Simulation summary

Pd$_7$InGe$_2$ in I4/mmm, (316) facet
functional: DFT-r2SCAN
vacuum work function: 4.5 eV

TiNbOs in Cmcm, (150) facet
functional: DFT-r2SCAN
vacuum work function: 3.6 eV